Computed values

- 2×1-reconstructed Si(100) with each dimer atom terminated by one H, reaction Si-H* + B2H6 → Si-B2H5* + H2 (ligand exchange on a hydrogen-ended surface), periodic surface cell, 1.18 nm²: ωB97M-V//r2SCAN+rVV10 with a CCSD(T) cluster correction (remark: not checked against measurements; other bonds change too) forward activation energy, maximum minimum-to-transition-state rise 1.60 eV, reverse activation energy, taken as the largest rise from a minimum to a saddle point 1.41 eV